Calculated properties

Ga4Sn3Ta3S20 in P1, (011) surface; r²SCAN (remark: perhaps lowered by a distortion); surface energy per unit area 0.10 J/m²
CuGe<sub>2</sub>N<sub>3</sub> in #36, (110) surface; r²SCAN; surface energy per unit area 1.33 J/m²
CHf<sub>2</sub>O in #227, (311) surface; r²SCAN; surface energy per unit area 1.96 J/m²
ErRh₂Si₃ in P6/mmm, #191, (11-21) surface plane; GGA-PBEsol; surface energy per unit area 1.52 J/m²
Ca<sub>3</sub>OSi in #221, (210) surface; GGA-PBEsol; surface energy per unit area 1.11 J/m²
Ag<sub>2</sub>Hg<sub>7</sub>Nb<sub>2</sub>Pb<sub>5</sub>S<sub>4</sub> in #6, (001) surface; r²SCAN; surface energy per unit area 0.06 J/m²
TaGa in Cmcm, (111) surface; r²SCAN; surface energy per unit area 1.73 J/m²
Ga<sub>2</sub>InN<sub>3</sub> in #36, (310) surface; r²SCAN; surface energy per unit area 1.69 J/m²
Be<sub>4</sub>Cu<sub>6</sub>ThY in #191, (11-22) surface; r²SCAN; surface energy per unit area 1.64 J/m²
ordered Ge<sub>0.25</sub>Si<sub>0.75</sub>C in #186, (21-30) surface; r2SCAN+rVV10; surface energy per unit area 3.50 J/m²
Co<sub>2</sub>RhW in #63, (010) surface; r²SCAN; surface energy per unit area 2.80 J/m²
BNZr<sub>2</sub> in #194, (0001) surface; r²SCAN; surface energy per unit area 2.29 J/m²
ordered Cd<sub>0.8</sub>Zn<sub>0.2</sub>O in #36, (150) surface; r2SCAN+rVV10; surface energy per unit area 1.16 J/m²
CaCoSi<sub>2</sub> in #57, (010) surface, treated as non-magnetic; r²SCAN; surface energy per unit area 1.15 J/m²
CsF<sub>3</sub>Mg in #221, (110) surface; r2SCAN+rVV10; surface energy per unit area 0.59 J/m²
LiO<sub>3</sub>Sb in #52, (011) surface; r²SCAN; surface energy per unit area 1.13 J/m²
C<sub>4</sub>Ta<sub>3</sub>Y in #166, (01-18) surface; GGA-PBEsol; surface energy per unit area 1.57 J/m²
OPb in #88, (100) surface; r²SCAN; surface energy per unit area 0.33 J/m²
CGaTi<sub>2</sub> MAX phase in #194, (10-11) surface; r²SCAN; surface energy per unit area 2.22 J/m²
LaNi2Si2 in I4/mmm, (001) surface, no spin; r²SCAN; surface energy per unit area 1.47 J/m²
SbSc<sub>3</sub>Se<sub>2</sub> in #15, (10-1) surface; r²SCAN; surface energy per unit area 0.47 J/m²
Ba<sub>2</sub>Si in #189, (0001) surface; r²SCAN; surface energy per unit area 0.50 J/m²
Ge<sub>7</sub>Ni<sub>12</sub>Sc<sub>2</sub> in #174, (12-31) surface, treated as non-magnetic; r²SCAN; surface energy per unit area 1.58 J/m²
BPt<sub>2</sub> in #194, (10-10) surface; r²SCAN; surface energy per unit area 1.21 J/m²